formula	symmetry	case	method	remark	formation enthalpy [eV per atom]	measured
CuGdBaTe$_{3}$	#63	-	PBE+U	-	-1.46	-
GeC3	P-4m2	-	DFT-PBEsol	-	0.84	-
Ga$_{4}$ZnCdO$_{8}$	#216	-	DFT-PBEsol	-	-1.80	-
TiMg$_{2}$SiO$_{6}$	#146	-	DFT-PBEsol	-	-2.92	-
Ni$_{2}$PtCoFe$_{6}$	#99	-	rSCAN	doubtful: it includes the strain energy of another functional's geometry	-0.10	-
CrMoW$_{2}$C$_{4}$	#8	-	SCAN	doubtful: it includes the strain energy of another functional's geometry	-0.02	-
Al$_{2}$Pt$_{9}$Ge	#164	-	SevenNet-l3i5 (machine-learned potential)	-	-0.56	-
fluorite TiO$_{2}$	#225	-	DFT-PBE	-	-2.75	TiO2 (phase not stated): formation enthalpy -944.1 kJ/mol, or -3.262 eV/atom (298 K)
B$_{4}$Al$_{4}$N$_{5}$P$_{3}$	#6	-	PET-OMat-S (machine-learned potential)	-	-0.51	-
Li2VNbO6	R-3	-	DFT-PBE	-	-2.36	-
In4Ga3AlN8	Pm	-	DFT (LDA)	doubtful: it includes the strain energy of another functional's geometry	-0.52	-
AgMg$_{2}$Ge	#216	-	rSCAN	-	0.07	-
CaZnSn2	P4/mmm	-	PET-OMat-S (machine-learned potential)	-	-0.33	-
ordered Ta$_{0.5}$Nb$_{0.5}$N	#187	-	PET-OMat-S (machine-learned potential)	-	-1.09	-
WTiSi$_{4}$	#38	-	vdW-DF-C09	doubtful: it includes the strain energy of another functional's geometry	-0.28	-
GaSBr	Pmmn	-	revPBE+D3	-	-0.80	-
GeSnS$_{2}$Se$_{2}$	-	sheet	DFT-PBE	-	-0.21	-
CrMoC$_{2}$	#164	-	DFT-PBEsol	-	-0.02	-
SnHf$_{3}$O$_{8}$	#10	-	DFT-r2SCAN	-	-3.39	-
ZrSe$_{2}$	#141	-	DFT-r2SCAN	-	-1.44	-
Hf2ZrTiO8	C222	-	DFT-r2SCAN	-	-3.71	-
ordered W$_{0.25}$Mo$_{0.75}$Se$_{2}$	#6	-	rev-vdW-DF2	-	-0.55	-
LiAsSe$_{2}$	#12	P$\bar{1}$ symmetry prior to optimization	DFT-r2SCAN	doubtful: it includes the strain energy of another functional's geometry	-0.62	-
Pb2ZrSnO6	I4mm	-	DFT-PBE	doubtful: it includes the strain energy of another functional's geometry	-1.94	-